r2SCAN+rVV10//rev-vdW-DF2 predicts that the reaction CH3CH2CHCH* → CH3CHCHCH* + H* on Si-terminated PtSi(011) (axes b < a < c) (remark: the same calculation in rev-vdW-DF2 missed its lab check) has a transition-state energy relative to the adsorbed reactant of 0.69 eV.
DFT (r2SCAN) gives an O vacancy–H complex near the amorphous Al2O3/bixbyite In2O3(001) interface (a-Al2O3 side of interface 1, d = 1.2 Å) (remark: one site in one model; a lower structure may be missing; the passivant doesn't stay bonded at the defect; binding against interstitial H probably comes from the glass's unlike sites, not an attraction; includes a wider rearrangement of the stack; its depth differs with its charge; not checked against measurements) a binding energy (positive if bound) relative to interstitial H 4.9 Å into the amorphous Al2O3 (Fermi level at mid-gap of bixbyite In2O3) of 0.64 eV.
ωB97M-V/SMD//B3LYP-D4 predicts that the first intermediate in the aqueous cleavage of the Si-Si bond of SiH-Si under the dimer of a nine-atom cage cut from Si(100) and capped with H (a cluster model of silicon) by OH⁻ (3 further explicit waters, etchant at 1 mol/L, associative path; at this point: adduct) has a Wiberg bond index of the Si–Si bond to the leaving group of 0.95, an intrinsic atomic orbital partial charge on the central silicon atom of 0.43 e, a q_IAO(leaving Si) of 0.19 e and a Si–O Wiberg index for the newly created bond of 0.39.
optB88-vdW//rev-vdW-DF2 predicts that the reaction Mo((CH3)3CN)2(N(CH3)2)2* + H* → Mo((CH3)3CN)2(N(CH3)2)* + HN(CH3)2* on Si-terminated tetragonal MoSi2(112) (remark: the same calculation in rev-vdW-DF2 missed its lab check; the barrier may be far too high, as the path may not begin at the reactant's lowest pose) has a barrier height from the separately adsorbed reactants of 1.68 eV.
PBEsol on r2SCAN geometries gives a PKA on the O sublattice of Al2O3 (corundum structure, PKA coordinated by 4 Al, 190-atom supercell, T = 0 K, recoil direction about 3° from [0001] and 49° from the direction to a bonded neighbor, impact parameter 0.3 Å with the O atom 4.3 Å ahead, single trajectory at a PKA energy of 35.7 eV) (remark: not checked against measurements) a total formation energy of the relaxed residual defects of 10.61 eV.
rev-vdW-DF2 gives solid Sc(C8H17N2)3 (C8H17N2 has SMILES CC[N-]C(C)=NC(C)(C)C) (hypothetical P21/c molecular crystal with 4 formula units in the primitive cell, packing taken from the Gd analog) a density of 1.140 g cm⁻³ and a unique-axis lattice constant of 19.150 Å.
hybrid DFT (HSE06) predicts that near-interfacial V_O defect with one N atom added, a-HfO2 on a-InGa3Zn2O8 (a-InGa3Zn2O8 side of interface 1, d = 2.5 Å) (remark: one site in one model; its depth differs with its charge; this method missed its lab check) has an isotropic HFCC (14N) of the atom with the largest spin population, charge state +4 of 42.9 MHz.
transition-state theory on r2SCAN+rVV10 gives the reaction Ru(cymene)(chd) → C16H21Ru* + H* (by C-H scission; Ru(cymene)(chd) = (1,3-cyclohexadiene)(p-cymene)ruthenium) at a full inhibitor layer of aniline (bound by aniline → C6H6N* + ½ H2; 1.9 per nm²), less one molecule per cell, on pristine Ru(0001) (10 Pa gas pressure, 1.57 nm² cell) (remark: not checked against measurements; a higher saddle may lie on the way; with estimated vibrations) a log10 k_r (reverse reaction, k_r in s⁻¹) at 250 °C of 11.0 and a log10 of the reactive sticking probability at 250 °C of 0.0.
transition-state theory on rev-vdW-DF2//r2SCAN+rVV10 gives the etch step (*Si)SiF3 + HCl(g) → *SiH + SiClF3(g) (HCl breaking the last Si-Si back bond; once the site has reacted with 2 HF) on Si(111) with every top Si atom bearing a single H (1.15 nm² surface cell) (remark: r2SCAN+rVV10 missed its lab check on barriers; a higher saddle may lie on the way; other bonds change too) a log10 of the rate in s⁻¹ at which a free site reacts over the barrier with the gas at 1 Torr, 25 °C of -21.0, a log10 of the rate in s⁻¹ at which a free site reacts over the barrier with the gas at 1 Torr, 250 °C of -10.6, a log10 of the rate in s⁻¹ at which a free site reacts over the barrier with the gas at 1 Torr, 600 °C of -4.9, a base-10 logarithm of the forward rate constant in s⁻¹ at 25 °C, with the adsorbed state as the initial state of -14.6 and a base-10 logarithm of the forward rate constant in s⁻¹ at 250 °C, with the adsorbed state as the initial state of -3.1.
CCSD(T)//ωB97X-D3(BJ) gives the SnF⁺ + O + 2e⁻ channel in electron ionization of gaseous SnOF (remark: not checked against measurements) a 0 K thermochemical limit for the reaction of 10.64 eV.
r2SCAN+rVV10 gives a freestanding (001)-oriented tetragonal ZrO2 (P42/nmc) thin film with a thickness of 4 cation layers (indices defined for lattice constants 3.6, 3.6, 5.2 Å, nothing adsorbed) (remark: not checked against measurements) an effective coordination number (ECoN) of cation layer 1, counted from the surface (average of the two surfaces) of 4.6 and an effective coordination number (ECoN) of cation layer 2, counted from the surface (average of the two surfaces) of 5.5.
ωB97M-V//ωB97X-D3(BJ) predicts that the gas-phase fragmentation of precursor ion [CuCl(OH2)]⁻ (a loose complex) to product ion [CuCl]⁻ by neutral loss of H2O (remark: not checked against measurements) has a dissociation energy (T = 0 K) of 0.42 eV.
one-shot HSE06 on r2SCAN+rVV10 orbitals and geometries predicts that a substrate-free HfO2 film 6 cation layers thick, cut parallel to the (100) plane of the antipolar Pbca crystal (hkl in the 10.0 × 5.2 × 5.0 Å cell setting, 2 HCl/26 Å² adsorbed on each face) (remark: this method missed its lab check; sensitive to the arrangement of H; the k-mesh can miss a band edge) has an ionization energy (IE) from the bulk VBM to the mean vacuum level of the two faces of 9.64 eV.
HSE06+rVV10 on r2SCAN+rVV10 geometries gives one In atom on free-standing pristine monolayer GaS (remark: not checked against measurements) an activation energy for penetration of the sheet from the site where it lands of 2.82 eV.
HSE06 on r2SCAN geometries predicts that an O atom (bonded to 1 In and 3 Ga at 1.90 to 2.29 Å) in amorphous In-Ga-Zn oxide (In:Ga:Zn = 2:2:1) (defect-free, quenched sample 5) (remark: such values missed their lab check; a learned potential made the glass) has a ¹⁷O quadrupole coupling C_Q (eQV_zz/h) of -1.58 MHz.
scalar-relativistic CCSD(T) gives an isolated pair of neutral P and S atoms (lowest electronic state found, head-on collision, by centre-of-mass energy) (remark: not checked against measurements) an apsis of the collision at 1000 eV of 0.4234 Å and an apsis of the collision at 3000 eV of 0.2573 Å.